We ran ωB97M-V//ωB97X-D3(BJ) on the ligand redistribution RuCl2(CO)3(g) + AlH3(g) → RuHCl(CO)3(g) + AlH2Cl(g) (remark: not checked against measurements) and found that its ΔrH(298 K) is -153.7 kJ mol⁻¹, its ΔrG(100 °C, 1 bar) is -161.1 kJ mol⁻¹, its ΔrG(200 °C, 1 bar) is -163.1 kJ mol⁻¹, its ΔrG(300 °C, 1 bar) is -165.2 kJ mol⁻¹ and its ΔrG(400 °C, 1 bar) is -167.2 kJ mol⁻¹. We ran r2SCAN on r2SCAN+rVV10 geometries on a surface Ni atom (bonded to H and 4 Si; 0.1 Å above the adsorbate-free surface's top heavy atom; one of 2 alike) beside reacted SiH(NMe2)3 (split into C6H18N3Si (on Si) and H (on Ni)) on bare NiSi (010) substrate (Pnma axes, b < a, c) (coverage 0.89 per nm²) (remark: the thin slab distorts; the surface is metastable, as it has a lower form; other products may be lower) and found that its ground-state QTAIM charge of Ni is -0.41 e and its atoms-in-molecules (AIM) charge on Ni with the core vacancy present and its charge counted is -0.05 e. We ran r2SCAN+rVV10 on the etch step (*Si)SiF3 + HCl(g) → *SiH + SiClF3(g) (HCl breaking the last Si-Si back bond; once the site has reacted with 2 HF) on Si(111), with one H on each top Si atom (1.15 nm² cell) (remark: other bonds change too; the product probably lies well above its usual form) and found that its ZPVE correction to ΔE_rxn (separated products relative to separated reactants) is 0.06 eV. When the reaction AlMe2(OiPr) → C5H12AlO* + H* (by C-H scission; AlMe2(OiPr) = isopropoxodimethylaluminium) at a full inhibitor layer of acetic acid (bound by AcOH → C2H3O2* + ½ H2; 6.7 per nm²) on bare Cu(111) (1.48 nm² cell, gas at 10 Pa) is calculated with transition-state theory on r2SCAN+rVV10 (remark: not checked against measurements; assumes that the H is carried off; the inhibitors move aside, over an unknown barrier; with estimated vibrations), the base-10 logarithm of the per-site net rate in s⁻¹ at 150 °C, assuming no competing reactions is -11.6, the base-10 logarithm of the per-site net rate in s⁻¹ at 250 °C, assuming no competing reactions is -9.7 and the base-10 logarithm of the per-site net rate in s⁻¹ at 350 °C, assuming no competing reactions is -8.3. We ran r2SCAN+rVV10 on r2SCAN geometries on (100) cleavage with H occupying interstitial sites on the fracture plane in molybdenum (Mo) (Im-3m) (20.14 H per nm² or 2 per primitive cell of the plane, neutral cell, cut between atomic planes 1.58 Å apart) (remark: may depend on the slab's thickness; r2SCAN probably overstates the clean faces' magnetism) and found that its E_seg per H atom (bulk → relaxed cleavage surface, negative values weaken cohesion) is -0.98 eV and its relative change in relaxed cleavage energy compared with the pristine crystal is -41.4 %. When the second transition state in the aqueous cleavage of the Ge-Si bond of GeH2(SiH3)-SiH3 (a cluster model of SiGe) by F⁻ with NH4⁺ (3 further explicit waters, etchant at 1 mol/L, its parts already together, direct path with no adduct; at this point: H transfer) is calculated with ωB97M-V/SMD//B3LYP-D4, the net atomic charge of the germanium centre from intrinsic atomic orbitals is 0.65 e and the IAO partial charge of the leaving silicon atom is -0.07 e. We ran transition-state theory on rev-vdW-DF2//r2SCAN+rVV10 on bis(cyclopentadienyl)ruthenium adsorbed on a full inhibitor layer of butylphosphonic acid (bound by BuPO3H2 + OH* → PC4H10O3* + H2O; 3.4 per nm²) on amorphous SiO2 with 4.1 OH/nm² (1.45 nm² cell) (remark: not checked against measurements; one patch of a glass that a learned potential made; the slab has a lower form; with estimated vibrations) and found that its Arrhenius activation energy Ea,des for desorption of the intact molecule, T = 250 °C is 0.62 eV, its log10 of the molecular desorption rate constant in s⁻¹ at 150 °C is 8.9, its log10 of the molecular desorption rate constant in s⁻¹ at 250 °C is 10.3 and its log10 of the molecular desorption rate constant in s⁻¹ at 350 °C is 11.3. When a silicon–nitrogen divacancy (VSi–VN) in β-silicon nitride (in its lowest form at each charge) is calculated with hybrid DFT (HSE06) (remark: not checked against measurements), the relaxation volume in charge state 0 is 6.1 Å3. When tetrakis(dimethylamido)hafnium adsorbed on hydroxylated monoclinic ZrO2(-111), with 4.5 bridging OH per nm² (1.33 nm² cell) is calculated with transition-state theory on ωB97M-V//r2SCAN+rVV10 (remark: not checked against measurements; includes a rearrangement of the surface), the Arrhenius activation energy Ea,des for desorption of the intact molecule, T = 250 °C is 3.11 eV, the log10 of the molecular desorption rate constant in s⁻¹ at 150 °C is -11.8, the log10 of the molecular desorption rate constant in s⁻¹ at 250 °C is -4.7, the log10 of the molecular desorption rate constant in s⁻¹ at 350 °C is 0.1 and the log10 of the molecular desorption rate constant in s⁻¹ at 450 °C is 3.5. We ran DFT (r2SCAN) on an O atom (bonded to 3 Ga; 3.44 Å from the defect) at an O vacancy holding one H (charge -1; as H on metal; the missing O was bonded to 3 Ga; nearest metals Ga at 1.6 Å, Ga at 1.8 Å, Ga at 2.1 Å, Ga at 3.4 Å and Ga at 3.4 Å) in amorphous oxide of Ga and Zn in the atomic ratio 5:1 (remark: such values missed their lab check; a learned potential made the glass; metals trap two of the electrons, and in HSE06 such forms are almost never as stable as charge +1) and found that its ¹⁷O quadrupolar coupling constant C_Q is 5.95 MHz and its quadrupolar asymmetry parameter ηQ is 0.34. When the reaction [C4H9S]* + HfCl4 → Cl* + [C4H9S]HfCl3 at a full inhibitor layer of butanethiol (bound by BuSH → C4H9S* + ½ H2; 5.4 per nm²), less one molecule per cell, on clean Pt(111) (1.67 nm² cell) is calculated with r2SCAN+rVV10 (remark: not checked against measurements), the energy of the separated products relative to the separated reactants is 1.20 eV. We ran hybrid DFT (HSE06) on silver on a lattice site (AgC) in cubic diamond (carbon) (in its lowest form at each charge) (remark: the spin is unsure) and found that its ε(0/1+) − Ev is 1.45 eV, its d(ET − EV)/dp, +1/0 level is 3 meV/GPa and its pressure coefficient of EC − ε(+1/0) is 2 meV/GPa. We ran r2SCAN+rVV10 on polar orthorhombic (Pca21) ZrO2 with Mg on 3.12% of the cation sites and compensating vacancies on 1.56% of the O sites ((001) film at +2% biaxial strain, one quasi-random Zr31MgO63 cell) and found that its mass density ρ is 5.745 g/cm3 and its effective polar-mode frequency is 283 cm^-1. We ran DD-PBE0 on HSE06 geometries on the nitrogen interstitial (N_i) in HZO (HfZrO4) (Pc) (polar orthorhombic phase, Hf and Zr in alternate (001) planes, charge -2, spin 1/2, about C1 symmetry, nucleus: Hf with 8 O at 2.06 to 2.34 Å, 4.07 Å from the atom with the most spin) (remark: this charge is never the stable one; the isotropic part lacks core polarization) and found that its ¹⁷⁷Hf Fermi contact hyperfine interaction is 30.7 MHz and its axial hyperfine constant b of hafnium-177 with A∥ = a + 2b is 3.99 MHz. We ran r2SCAN-D4//ωB97X-D3(BJ) on the gas-phase dissociative electron attachment e⁻ + SiMe2(OMe)2 → SiMe2(OMe)⁻ + OCH3 (remark: not checked against measurements) and found that its 0 K thermochemical threshold energy is 4.06 eV. We ran r2SCAN + transition-state theory with a kT/h prefactor on an O vacancy near the interface of amorphous Al2O3 on bixbyite In2O3(001) (0.1 Å into the amorphous Al2O3 from interface 1, total charge +1, reaction: H in the O vacancy → the vacancy + H on a nearby anion) (remark: one path at one site in one model; not checked against measurements) and found that its common logarithm of the forward rate coefficient in s⁻¹, with zero-point correction, at 125 °C is 1.6, its common logarithm of the forward rate coefficient in s⁻¹, with zero-point correction, at 400 °C is 6.4, its log10(k_rev/s⁻¹) with zero-point energy correction at 125 °C is 0.9 and its log10(k_rev/s⁻¹) with zero-point energy correction at 400 °C is 6.0. When one Ta atom on suspended single-layer 1H-WSe2 containing one W vacancy is calculated with r2SCAN+rVV10 (remark: not checked against measurements; the atom falls into the opening, which then holds it; leaving the opening costs more), the energy barrier for penetration through the sheet from above, measured from the landing site is 0.00 eV and the penetration barrier from below, relative to the landing site is 0.00 eV. We ran DFT (r2SCAN) on interstitial H in amorphous In-Ga-Zn oxide (In:Ga:Zn = 1:3:6) (charge -1, as a hydroxyl whose O is bonded to Zn at 1.99 Å, Zn at 2.00 Å, Ga at 2.21 Å, with the next O 1.62 Å from H) (remark: a learned potential made the glass; this method's wavenumbers just missed their lab check) and found that its harmonic ν(O-H) is 3182 cm^-1, its bond length d(O-H) is 0.989 angstrom and its Bader atomic charge of H is 0.61 e. We ran CCSD(T)//ωB97X-D3(BJ) on gaseous MnCl2 (name: manganese dichloride) (remark: not checked against measurements) and found that its vertical ionization potential is 11.13 eV, its E(neutral) − E(anion) with both at the neutral equilibrium geometry is 1.34 eV, its EA_ad is 1.35 eV and its VDE (anion) is 1.39 eV. We ran DFT-PBEsol on NbNiGe (Pnma) (r2SCAN structure, axes b < a < c) and found that its average Fermi velocity is 2.59 ×10⁵ m/s. When Mn migration by the interstitial mechanism in wurtzite ZnO (P63mc) (path: the lowest for long-range travel, charge +2) is calculated with DFT-PBEsol (remark: a rival form or path lies close; the supercell may bias an open shell's anisotropy; not checked against measurements), the slope of migration energy vs. tensile biaxial strain in the (001) plane is -13 meV/%, the lowest (signed) strain coefficient of the migration energy among orientations, under uniaxial tension along [100] is -36 meV/% and the (∂Em/∂ε)_max over orientations, uniaxial stress along [100], tension positive is 20 meV/%. When an O atom (bonded to 1 In, 1 Ga and 2 Zn; 2.55 Å from the defect) at interstitial H (charge -1; as H on metal; nearest metals Zn at 1.8 Å, Zn at 2.0 Å, Ga at 2.0 Å, Ga at 2.8 Å and Zn at 3.1 Å) in amorphous InGaZnO4 (cooled at 3 K/ps) is calculated with LAK on r2SCAN geometries (remark: such values missed their lab check; a learned potential made the glass; usually not the lowest form at this charge), the ¹⁷O quadrupolar coupling constant C_Q is 1.80 MHz. We ran RPBE + defect scattering theory on the oxygen interstitial (O_i) in palladium monosilicide (PdSi) (Pnma) (remark: not checked against measurements) and found that its isotropic average of the dilute-limit defect resistivity per at.% is 24.2 μΩ cm per at.%. We ran HSE06 on r2SCAN geometries on Ru_i in a-C:H with 36 at.% H (charge -1, Fermi level at mid-gap, mean over cells' lowest sites) (remark: not checked against measurements; the glass is a bond-switching model; the glass settled further in some cells) and found that its E_sol vs. isolated Ru atom is -2.09 eV.